Simulation summary

| formula | symmetry | system | functional | result |
|---|---|---|---|---|
| ordered GaAs0.25Sb0.75 | I-42m | - | DFT (PBEsol) | lowest optical phonon at the zone centre (negative if imaginary) 55.63 cm⁻¹ |
| TaTiN2 | P-62m | - | PET-OMAD-S (machine-learned potential) | lowest optical phonon at the zone centre (negative if imaginary) 154.6 cm⁻¹ |
| AlCuCo2 | Fm-3m | cell parameters taken from Rh2CuAl | DFT (PBEsol) | lowest optical phonon at the zone centre (negative if imaginary) 129.4 cm⁻¹ |
| ordered Cd0.5Mg0.5Se0.25S0.75 | C2 | - | HSE06 hybrid DFT | lowest optical phonon at the zone centre (negative if imaginary) 65.72 cm⁻¹ |
| plattnerite (plumbic oxide) | - | biaxially strained by +2.4% in the (100) plane | DFT-LDA | lowest optical phonon at the zone centre (negative if imaginary) 57.22 cm⁻¹ |
| TaScY | I4mm | - | SevenNet-l3i5 (machine-learned potential) | lowest optical phonon at the zone centre (negative if imaginary) 76.92 cm⁻¹ |
| half-Heusler NiTiGe | - | - | DFT-LDA | lowest optical phonon at the zone centre (negative if imaginary) 253.8 cm⁻¹ |
| HgRb4P2 | R-3m | - | r2SCAN meta-GGA | lowest optical phonon at the zone centre (negative if imaginary) 38.98 cm⁻¹; mean lattice thermal conductivity at 300 K 0.915 W/(m K); lattice thermal conductivity across the c axis at 300 K 0.933 W/(m K); lattice thermal conductivity along the c axis at 300 K 0.879 W/(m K); mean lattice thermal conductivity at 300 K with a single isotope of each element 0.917 W/(m K) |